Computed values

We ran r2SCAN meta-GGA on Si on Ga's site next to Zn on Ga's site in wurtzite GaN in P63mc (charge 0, C1 symmetry, local vibrational mode: the 5th highest of 8, mostly of atoms other than the defect's Si, in a phonon gap) and found that its fraction of the mode's kinetic energy on one N atom 1.74 Å from the defect Si atom is 0.55, its fraction of the mode's kinetic energy on an N atom 1.79 Å from the defect's Si (larger fraction of 2 such atoms) is 0.10, its fraction of the mode's kinetic energy on an N atom 1.79 Å from the defect's Si (smaller fraction of 2 such atoms) is 0.08, its fraction of the mode's kinetic energy on one N atom 1.78 Å from the defect Si atom is 0.08 and its fraction of the mode's kinetic energy localized on the defect's Si atom is 0.04.